Computed values

TiHf2NbO8 in Cm, +2.4% uniaxial strain parallel to [001] by LDA (remark: doubtful: the average over energy may be far from the value at the Fermi level itself, and can even change the other way) => D(E) averaged from about 0.4 eV below to about 0.4 eV above EF 0.552 states/eV per atom
Hf5N4 in R-3m by r2SCAN => unit-cell edge length a 3.180 Å, unit-cell edge length c 39.30 Å, mass density 13.73 g/cc, average nearest-neighbour interatomic distance 2.240 Å
LaIr2GeSi in I4mm by r2SCAN => cell volume per atom 18.2 Å³ per atom
delafossite ScCuO2 in R-3m by HSE06 => conduction-band effective mass 0.68 mₑ
C4H10N12O8 in C2/c, at a pressure of 1.5 GPa by rVV10 => conduction-band effective mass 7.56 mₑ
Ti2Fe in I4/mmm, (110)-plane biaxial strain: +1% by r2SCAN => cell volume per atom 14.2 Å³ per atom
C4Br4S3 in P-1 by HSE06+D3(BJ) => ΔEf 0.07 eV/atom
CsCu2P in I4_1/amd by PBEsol => conduction-band effective mass 0.41 mₑ
Pb3HgTe4 in P-1, ordered, space group P-1 by PET-OMat-S (machine-learned potential) => ΔEf -0.30 eV/atom
Co4Ga3Ge in R-3m, at the lattice parameters of Co4Ga3Sn by MACE-MPA-0 (machine-learned potential) => Hill shear modulus 41.54 GPa, Hill-averaged Young's modulus 110.5 GPa, second-order elastic constant C11 180.9 GPa, second-order elastic constant C12 84.93 GPa, second-order elastic constant C13 70.78 GPa, second-order elastic constant C33 163.2 GPa
RuNi2Pt2Pd in P4/mmm, +2% biaxial strain parallel to (001), zero out-of-plane strain by WC => magnetic moment per atom 0.24 μ_B/atom
C10H8Br2Fe in P21, at 2 GPa by r²SCAN+D3(BJ) => calculated minimum vertical band gap 3.193 eV
ZrSnTe4 in Cmc2_1, +2.25% uniaxial strain parallel to [010] by B1WC => calculated minimum vertical band gap 1.013 eV
Sr2Ca2Ga3GeN4 in Pm, at the lattice parameters of Sr2Ca2Si3GeN4 by HSE06 => D(E) averaged from about 0.4 eV below to about 0.4 eV above EF 0.146 states/eV per atom
PbHg2S2Se in Cmc2_1 by r2SCAN => conduction-band effective mass 0.94 mₑ
Mo2IrAg2Pt3 in Pmm2, -3% uniaxial strain parallel to [001] by r²SCAN+rVV10+SOC => calculated band gap 0.00 eV